Calculated properties

PBEsol ΔSCF on r2SCAN+rVV10 geometries run on adsorbate-free Pd(111), surface Pd atom (bonded to 9 Pd, and to O of the adsorbate; 0.1 Å above the adsorbate-free surface's top heavy atom) beside intact adsorbed MoO2Cl2, at a coverage of 0.95/nm² (remark: its lab check passed, but had no case like this; at best metastable, as a reacted form is lower) finished: EB(Pd 3d5/2) (EF = 0, calibrated to one experimental line) = 334.99 eV, Pd 3d5/2 binding energy shift relative to the substrate peak = -0.10 eV